Simulation summary

Ga dangling bond (backed by three N) after H addition, near the HfO$_2$/GaN(0001) interface, 0.7 Å into the GaN from interface 1, the Ga face, (0001), of GaN against HfO2; DFT (r2SCAN) (remark: one site in one model; shallow levels aren't counted; a lower structure may be missing; a form with H as a separate proton is probably lower); stable charge across the gap of GaN 0.00 e
zirconium disilicide (Cmcm), vacancy-mediated migration of Ga, on Si's site, paired with a vacancy of Si, axes c < a < b; optB86b-vdW on r2SCAN geometries (remark: not checked against measurements); solute-vacancy binding energy (positive if they attract) -0.09 eV
amorphous ternary oxide containing indium and zinc in a mole ratio of 1 to 2, O atom (bonded to 2 In and 2 Zn at 1.90 to 2.32 Å), defect-free, quenched sample 7; DFT (r2SCAN) (remark: such values missed their lab check; a learned potential made the glass); quadrupole coupling C_Q of ¹⁷O -3.48 MHz; field-gradient asymmetry η 0.52
reaction of NH$_2$OH with SiH(OH)$_2$(GeH$_3$) in water to give SiH(OH)$_2$(ONH$_2$) and GeH$_4$, undissociated molecules at 1 mol/L in pure water, no explicit solvent; DLPNO-CCSD(T)/CBS//B3LYP-D4 plus ωB97M-V/SMD solvation (remark: checked against only a few measurements); Gibbs energy of reaction at 25 °C -97.8 kJ/mol
F–Si(100)(2×1) with one Si–F bond per dimer atom, surface Si atom (bonded to 3 Si, and to O of the adsorbate; 1.5 Å below the adsorbate-free surface's top heavy atom) beside reacted Si(OEt)4 (split into C6H15FO3Si (with F from the slab, with no bond to the surface) and C2H5O (on Si)), coverage 0.85 per nm²; r2SCAN on r2SCAN+rVV10 geometries (remark: other products may be lower); Bader charge of Si (ground state) 1.04 e; Bader charge of Si (with the core hole, counting its charge) -0.15 e
CuCl(110), ligand transfer Cl* + BBr3 → Br* + BClBr2, which hands Br to a top Cu atom (originally bonded to 3 Cl), 1.60 nm² cell; RPBE//r2SCAN+rVV10 (remark: r2SCAN+rVV10 missed its lab check on barriers; the whole slab distorted, so it may not be the real surface); activation barrier (from the adsorbed state) 0.48 eV; transition-state energy (relative to the separated reactants) 0.89 eV; reverse barrier (from the adsorbed products) 0.06 eV
Co(CH$_3$N(CH$_2$)CH$_2$CH$_2$N(CH$_3$)CH$_3$)* → Co* + CH$_3$N(CH$_2$)CH$_2$CH$_2$N(CH$_3$)CH$_3$* on Co/Si-terminated CoSi$_2$(110); harmonic transition-state theory on optB88-vdW//rev-vdW-DF2 (remark: the same calculation in rev-vdW-DF2 missed its lab check on barriers; an earlier saddle may be higher); log10 of the forward rate constant in s⁻¹ (200 °C) 7.6; log10 of the forward rate constant in s⁻¹ (300 °C) 8.5; log10 of the forward rate constant in s⁻¹ (400 °C) 9.2; log10 of the backward rate constant in s⁻¹ (300 °C, per site at unit coverages) 3.2
the reaction SiF4* → SiF3* + F* on Si-terminated tetragonal WSi2(112) precovered with 9.6 F per nm², 1.24 nm² cell; rev-vdW-DF2 (remark: this method missed its lab check on clean surfaces' barriers; the surface itself rearranges; may include a further rebuilding of the surface); activation barrier from the adsorbed reactant 2.29 eV; energy of the transition state relative to the gas-phase reactant 1.98 eV; energy of the transition state less that on the clean surface, both relative to the gas 1.30 eV
GaN(0001) at an Cl coverage of 3/4 relative to the outermost Ga atoms, one impact of a neutral 25 eV Ar atom, incident along the normal, aimed at a point 0.1 Å from the middle of the widest gap between the top atoms, on a line that passes 0.89 Å from Ga 0.1 Å below the top and 0.96 Å from N 0.7 Å below the top, slab at 0 K; r2SCAN molecular dynamics (remark: not checked against measurements; one trajectory, not a mean); number of the slab's bonds left broken 0.00
N on O's site near the interface of SiO2 on the polar faces of Al0.25Ga0.75N, 2.5 Å into the amorphous SiO2 from interface 2, the N face, (000-1), of Al0.25Ga0.75N against SiO2, at a site bonded to 2 Si; hybrid DFT (HSE06) (remark: one site in one model; this method missed its lab check; includes rebonding); vertical level above valence band of Al0.25Ga0.75N (charge 0 to -1) 4.09 eV; relaxation energy after the vertical transition (charge 0 to -1) 1.72 eV; vertical level above valence band of Al0.25Ga0.75N (charge -1 to 0) 0.80 eV; relaxation energy after the vertical transition (charge -1 to 0) 1.57 eV; mass-weighted displacement ΔQ between the charge states (0/-1) 9.3 amu^½ Å
grain boundary diffusion of Bi along the Σ5 (310)[001] symmetric tilt grain boundary in fcc Rh; DFT-PBEsol (remark: the same calculation in r2SCAN missed its lab check; may depend on the cell's width); activation energy in the easiest direction minus the bulk's -1.13 eV; activation energy in the easiest direction minus the bulk's, plus the segregation energy -2.40 eV
freestanding ZrO$_2$ membrane with (001) faces and 6 cation layers, derived from the polar oIII polymorph (Pca2_1), polar axis c, 1×2 cell, with 2 × (OH⁻ added on the positive face and H⁺ added on the negative face), doped with 2 In for Zr and 1 O vacancy per 53 Å² cell, dopants in the middle layers; one-shot HSE06 on r2SCAN+rVV10 orbitals and geometries (remark: not checked against measurements; includes a rearrangement of a face); solution energy (taking up bixbyite In2O3 and giving off monoclinic ZrO2) 0.162 eV per In
aluminium (Fm$\bar{3}$m), point defect $\mathrm{Y_{Al}}$; RPBE on r2SCAN geometries (remark: not checked against measurements); solution energy (against bulk Y) -0.31 eV
4H-carborundum, ($\mathrm{Be_{Si}}$ + $\mathrm{S_{C}}$) complex, 4H polytype, charge +1, spin 1/2, on the hexagonal site of Si and the quasi-cubic site of C, about C1 symmetry, nucleus: Si with 4 C at 1.87 to 1.89 Å, 1.87 Å from the atom with the most spin, the lower in isotropic coupling's size of 2 such; hybrid DFT (HSE06); net spin on the atom (in its Voronoi cell) 0.002 electrons; net s spin on the atom (in its PAW sphere) -0.003 electrons; net p spin on the atom (in its PAW sphere) -0.006 electrons; net d spin on the atom (in its PAW sphere) 0.008 electrons
cobalt monoaluminide (Pm$\bar{3}$m), anti-site disordering, long-range order parameter 0.00, where 1 is ordered and 0 random, begun with parallel moments, atoms at rest, averaged over directions, two spin channels in parallel; r2SCAN + Kubo-Greenwood on PBEsol geometries (remark: not checked against measurements; spin mixing could raise it; the lattice partly rebuilt itself on relaxing; a cell changed shape, which a film might not allow; this functional tends to overestimate metals' moments); residual resistivity 130 μΩ cm
tin(IV) oxide (P4$_2$/mnm), rutile-type structure, in tension along [001], other stresses relaxed; HSE06 on r2SCAN geometries (remark: the same calculation in r2SCAN missed its lab check; in r2SCAN an instability sets in before the peak); ideal tensile strength (estimated at r2SCAN's peak strain) 36.6 GPa
gaseous ScCl3(OH2), name: aquatrichloroscandium; G0W0@ωB97X-D3(BJ)//ωB97X-D3(BJ) (remark: not checked against measurements); binding energy of occupied level 7 (counted from the highest, with levels of like energy grouped) 18.3 eV; binding energy of occupied level 8 (counted from the highest, with levels of like energy grouped) 21.9 eV; binding energy of occupied level 9 (counted from the highest, with levels of like energy grouped) 23.9 eV; binding energy of occupied level 10 (counted from the highest, with levels of like energy grouped) 35.4 eV
a-Zn$_2$SiO$_4$, reaction Zn-O + HCl → Zn-Cl + H-O of one molecule with one Zn-O bond, at one 1.95 Å bond picked as typical, with the attacked Zn bonded to 4 O, and the leaving O to 1 Si and 2 Zn at angles of 109° and 135° to the bond; PBE0-D3(BJ) on r2SCAN+rVV10 geometries (remark: a learned potential made the glass; the molecule falls apart with no barrier); calculated gap of the cell at Γ (in the product) 4.83 eV
F⁻ attack on a Si(OH)$_2$F-OSi(OH)$_3$ cluster representing SiO$_2$ with Si–O bond rupture in aqueous medium, 2 further explicit waters, etchant at 1 mol/L, associative path; PBE0-D3(BJ)/SMD//B3LYP-D4 (remark: this method missed its lab check); Gibbs energy barrier at 25 °C (largest rise from the reactants or any minimum reached first) 64.6 kJ/mol; log10 of the Eyring rate per bond in s⁻¹ (25 °C, 1 mol/L of etchant) 1.5
corundum (aluminum(III) oxide), point defect $\mathrm{Ti_{i}}$; hybrid DFT (HSE06) (remark: a lower state may be missing; less sure for a partly filled d or f shell; the host's gap may be too narrow; this method missed its lab check); transition level above valence band (0/-2) 7.79 eV; transition level below conduction band (0/-2) 0.33 eV
hydroxylated monoclinic ZrO2(-111), with 4.5 bridging OH per nm², Cl atom (in CH3AlCl; bonded to Al, and to Zr of the surface) of the adsorbed product of the step O-H* + AlMe2Cl → O-AlMeCl* + CH4, coverage 0.75 per nm²; r2SCAN ΔSCF on r2SCAN+rVV10 geometries (remark: its lab check passed, but had no case like this; the product may have lower forms); core-level Cl 2p3/2 binding energy (from the vacuum level of the adsorbate-free surface, calibrated to one measured line) 204.01 eV
surface-fluorinated bixbyite In$_2$O$_3$(111) (F coverage: 3.4 atoms/nm²), ligand transfer F* + Ga(NMe2)3 → NMe2* + GaF(NMe2)2, which hands NMe2 to a top In atom (originally bonded to 3 O and 3 F), 1.78 nm² cell; r2SCAN+rVV10 (remark: its electronic state is in doubt; the product has a lower form); length of the new N-In bond in the product 2.29 Å
Ta(CH$_3$O)(NH$_2$)* on the N-terminated ε-TaN(10$\bar{1}$1) surface; rev-vdW-DF2; Ta-N bond length within the adsorbate 2.16 Å; longest N-H bond length within the adsorbate 1.03 Å
amorphous ternary oxide containing indium and zinc in a mole ratio of 1 to 5, Zn atom (bonded to 4 O; 3.53 Å from the defect) at an O vacancy holding two H (charge 0; as two H on metals; the missing O was bonded to 2 In and 2 Zn; nearest metals Zn at 1.9 Å, In at 2.2 Å, In at 2.5 Å, Zn at 2.7 Å and Zn at 3.6 Å); HSE06 on r2SCAN geometries (remark: such values missed their lab check; a learned potential made the glass); quadrupole coupling C_Q of ⁶⁷Zn 12.3 MHz
the product complex of the gas-phase reaction MoO2Br2 + Si(OH)3(Si(OH)3) → MoO2(Si(OH)3)Br + SiBr(OH)3, singlet; second reactant: a molecular model of an oxygen vacancy, which is an Si-Si bond; surface modeled: silica; ωB97X-D3(BJ); Mo-Br distance (bond that the reaction breaks) 4.87 Å; Mo-Br Mayer bond order (bond that the reaction breaks) 0.00; Si-Si distance (bond that the reaction breaks) 3.61 Å; Si-Si Mayer bond order (bond that the reaction breaks) 0.00; Mo-Si distance (bond that the reaction forms) 2.53 Å; Mo-Si Mayer bond order (bond that the reaction forms) 0.90
hafnon (hafnium(IV) silicate), ($\mathrm{Y_{Hf}}$ + $\mathrm{H_{i}}$) complex, charge +1, spin 1/2, about C1 symmetry, nucleus: O with 1 Si at 1.60 Å and 2 Hf at 2.12 to 2.26 Å, 2.63 Å from the atom with the most spin; DD-PBE0 on HSE06 geometries (remark: the sign means little, as η is near 1); quadrupole coupling eQVzz/h of ¹⁷O -2.47 MHz
a-InGaZnO$_4$ at a low density of 5.24 g/cm³, O atom (bonded to 2 In and 1 Zn; 3.61 Å from the defect) at an O vacancy with one H 2.8 Å away (charge -1; as H on metal; the missing O was bonded to 2 Ga and 2 Zn; the metals nearest to the vacant site are Ga at 1.5 Å, Ga at 1.6 Å, Zn at 2.5 Å, Zn at 2.8 Å and Ga at 3.6 Å); DFT (r2SCAN) (remark: such values missed their lab check; a learned potential made the glass; metals trap two of the electrons, and in HSE06 such forms are almost never as stable as charge +1); quadrupole coupling C_Q of ¹⁷O 3.18 MHz; field-gradient asymmetry η 0.61
Ca-doped polar orthorhombic Hf$_{0.25}$Zr$_{0.75}$O$_2$ (Pca2₁) with Ca on 6.25% of cation sites and charge-compensating vacancies on 3.12% of O sites, stress-free, one quasi-random Zr23Hf7Ca2O62 cell, uniform polarization reversal through the tetragonal structure; HSE06 on r2SCAN+rVV10 geometries (remark: not checked against measurements; the tetragonal structure is distorted; the reversed state isn't stable); barrier to reach the tetragonal phase 26.6 meV per formula unit
molybdenum (Im$\bar{3}$m), randomly distributed substitutional Ir on Mo sites, 3.0 per 100 lattice sites; r2SCAN on PBEsol geometries; density of states at the Fermi level 0.63 states/(eV atom)
Ge (Fd-3m) with V on 0.781% of the Ge sites (3.4×10²⁰ cm⁻³), periodic array of neutral dopants, at the undoped r2SCAN lattice, no spin-orbit coupling, conduction band edge taken at L; DFT (r2SCAN) (remark: not checked against measurements); share of the conduction band edge on V 0.2 %; spin splitting of the conduction band edge (minority minus majority) 0.003 eV
α-cristobalite SiO2(101) with 4.9 single silanols per nm², band of the Si-O stretch of OH bonded to Si (mixed with the bend of OH bonded to Si; motion of the slab's own bonds; the lower in wavenumber of 2 such; 2 modes per cell) at the reacting site after the step Hf-O-H* + HfCl4 → Hf-O-HfCl3* + HCl (earlier: HfCl4 binds at O-H and loses Cl as HCl, then H2O replaces the grafted group's Cl with OH, releasing HCl (three times)), 1.6 nm² cell; rev-vdW-DF2 (remark: the product may have lower forms); mean length of the stretching bonds 1.640 Å
beta-trisilicon tetranitride, ($\mathrm{C_{Si}}$ + $\mathrm{Mg_{Si}}$) complex, charge -1, spin 1/2, about C1 symmetry, nucleus: Si with 4 N at 1.68 to 1.75 Å, 3.24 Å from the atom with the most spin; hybrid DFT (HSE06) (remark: the isotropic part lacks core polarization); principal ²⁹Si hyperfine value (smallest in size) 10.0 MHz; principal ²⁹Si hyperfine value (middle in size) 11.5 MHz; principal ²⁹Si hyperfine value (largest in size) 12.6 MHz